Simulation summary

HSE (33% exact exchange) with charged-cell correction predicts that Be-doped GaP (10^18.8 cm⁻³) grown at 1000 °C with an anion share of 0.5 has an acceptor level of 0.0392 eV.